Computed values

formula  symmetry  system  method  remark  result
Mo(110), with half a layer of O in threefold hollows (2×1)  -  surface Mo atom (bonded to O and 10 Mo, and to O of the adsorbate; 1.1 Å below the adsorbate-free surface's top heavy atom) beside reacted 2,2,6,6-tetramethyl-3,5-heptanedione (enol) (split into C11H19O2 (on Mo) and H (on O)), coverage 0.55 per nm²  r2SCAN on r2SCAN+rVV10 geometries  other products may be lower  Mo Bader charge (ground state) 0.51 e; Bader charge on core-ionised Mo, counting the hole's positive charge 0.07 e
Ir-Al compound IrAl  Pm3̄m, #221  Mo diffusing by the vacancy mechanism, on Ir's site, paired with a vacancy of Ir  r2SCAN meta-GGA  a structure wasn't relaxed in its final electronic state  net Bader charge of the Mo atom in the transition state -1.93 e; magnetic moment of Mo at the transition state 0 μB; relaxation volume ΔV_rel at the transition state 4.3 Å3; shortest Mo-Al interatomic distance at the saddle point 2.35 Å; shortest Mo-Ir interatomic distance at the saddle point 2.98 Å
vanadium nitride V₂N  P3̄1m, #162  migration of the Mo interstitial  r2SCAN meta-GGA  -  net atomic charge of Mo from Bader analysis, lowest-energy state -0.89 e; magnetic moment of Mo in the lowest-energy state 0 μB; defect-induced volume change upon relaxation, lowest-energy state 19.2 Å3; shortest Mo–V interatomic distance in the most stable configuration 2.10 Å
an extra Mo atom in amorphous Ru50Ti50  -  relaxed from the largest voids, mean over sites  r2SCAN meta-GGA  a learned potential made the glass  Bader charge of Mo at rest -0.22 e